First-principles data

Compound	Symmetry	Method	Volume [Å³ per atom]
Mg$_3$ZnS$_4$	Cmmm, No. 65	DFT-r2SCAN	17.2
Lu2Zr2S7	Fd-3m	SevenNet-l3i5 (machine-learned potential)	23.2